1. monoclinic In6AlSb7 (No. 8): DFT (PBEsol) calculated occupied-unoccupied gap 0.000 eV
2. monoclinic NaSbSeS (No. 10): HSE06 hybrid DFT calculated bandgap 1.3 eV
3. In2SeS, 2D form: DFT (PBEsol) electron affinity 4.4 eV
4. tetragonal Ni5GaBi (No. 123), Sn incorporated on the Bi sublattice (Sn_{Bi}), 1 in 4: HSE06 hybrid DFT density of electronic states g(E) within roughly 0.4 eV on either side of the Fermi level 0.345 states/eV per atom
5. tetragonal CaAu6Si2 (No. 123), neutral Si vacancy (V_{Si}), 36-atom cell, from the pure elements: r2SCAN meta-GGA ΔEf 1.2 eV
6. tetragonal Li2AgPSe4 (No. 121): r2SCAN+D4 E_f -0.6 eV/atom
7. monoclinic Hf2ZrVS8 (No. 10), N incorporated on the S sublattice (N_{S}) (next to 2 Hf and 1 V), 1 in 16: vdW-DF-cx (remark: doubtful: it includes the strain energy of another functional's geometry) ΔE_sub 0.6 eV
8. rhombohedral In4Al3PAs6 (No. 160), neutral As vacancy (V_{As}) (site 4 of 6), 42-atom cell: DFT-LDA calculated occupied-unoccupied gap 0.000 eV
9. LiNbO2 (R3m), (11-20) surface, 10.1 Å film: HSE06 hybrid DFT mean distance to the closest neighbouring atom 2.011 Å, vertical distance between the film's topmost and bottommost nuclei 8.589 Å, shortest nearest-neighbor distance 1.894 Å
10. trigonal Zr2Ta2Se7S (No. 156), far pair: PET-OMAD-S (machine-learned potential) (remark: doubtful: it includes the strain energy of another functional's geometry) binding energy Eb of the defect pair (negative for attraction) -0.097 eV
11. orthorhombic YNbN2O (No. 26): HSE06 hybrid DFT E_f -2.0 eV/atom
12. monoclinic Pt8PdAl2 (No. 12), (001)-oriented surface, 11.9 Å film: EAM (force field) surface energy σ 2.0 J/m^2
13. monoclinic RhPoBr (No. 12), 2D form, 2 layers: optB88-vdW calculated bandgap 0.7 eV
14. tetragonal Ca2Ir4Ga3Al (No. 115): optB88-vdW density of electronic states g(E) within roughly 0.4 eV on either side of the Fermi level 0.391 states/eV per atom
15. tetragonal InGa5Sb6 (No. 115), Hg incorporated on the Ga sublattice (Hg_{Ga}) (site 3 of 3), 1 in 10: DFT-LDA (remark: doubtful: it includes the strain energy of another functional's geometry) ΔE_sub 0.8 eV
16. triclinic Ba2AgCu (No. 2), neutral interstitial C atom (C_{i}), 32-atom cell, from the pure elements: WC (remark: doubtful: it includes the strain energy of another functional's geometry) ΔEf 1.6 eV